{"formula": "TbNi2BeB5", "sg": "Imm2", "xc": "r2SCAN", "volume per atom [Å3/atom]": 9.4}
{"formula": "aurous chloride (AuCl)", "sg": "I4₁/amd", "xc": "HSE06", "calculated smallest direct gap [eV]": 2.14}
{"formula": "SiO2: α-quartz with 1 Al, 1 N and 1 H added, and 2 O and 1 Si removed, in charge state +2, structure d4346d", "xc": "r2SCAN", "total energy change from the initial state [eV]": -0.67}
{"formula": "LiBO2", "sg": "I-42d", "case": "(110) surface", "xc": "r2SCAN+rVV10", "surface energy γ [J m⁻²]": 1.05}